## (10-10)-oriented HfNb2Zr3C3N3 surface (space group P31m), 9.5 Å thin film
DFT-r2SCAN results
work function: 3.55 eV

## ScInAlBP4 (space group Cm)
DFT-PBEsol results
remark: doubtful: the cell and its end members may not have kept one structure
energy of mixing from In2AlBP4 and Sc2AlBP4 in the Cm structure: -17.70 meV/atom

## ordered Mg0.5Zn0.5Cl2 (space group P-4m2), aluminum substituting for magnesium, substituted fraction x = 1/4
r2SCAN+D3(BJ) results
net spin moment of the cell: 0.999 μB
largest spin moment on one atom: 0.273 μB

## (100)-oriented LaRhSi3 surface (space group I4mm), 6.4 Å thin film
DFT-PBE results
work function: 3.98 eV

## HfZr2CN2 (space group P3m1)
PET-OMat-S (machine-learned potential) results
formation energy: -1.57 eV per atom

## InSb, (110) film, about 9 Å thick, with As for the outermost Sb
DFT-r2SCAN results
ionization potential: 4.97 eV

## GeSb2Se2Te2 (space group R3m), atomically thin sheet, 2 layers thick
DFT-HSE06 results
computed band gap: 0.32 eV

## YF, sheet
DFT-PBE results
work function: 3.02 eV

## TlAlPAs (space group R3m), cadmium substituting for thallium (next to 1 As and 3 P), substituted fraction x = 1/8
DFT-PBE results
lattice constant a: 4.145 Å
lattice constant c: 41.30 Å
mean distance from the doped site to its 4 nearest neighbours: 2.565 Å
change in volume per atom: -1.139 %

## (010)-oriented ordered Hf0.5Ti0.5S2 surface (space group Pc), 18.6 Å thin film
revPBE results
ionization potential: 5.83 eV

## Mg2Zn3Cd3O8 (space group Pm)
HSE06@PBE results
computed band gap: 2.10 eV

## Co2FeSi (space group Fm-3m), Ni substituting for Fe, 1 in 8
DFT-PBEsol results
lattice constant a: 5.540 Å
mean distance from the doped site to its 8 nearest neighbours: 2.448 Å
change in volume per atom: -0.449 %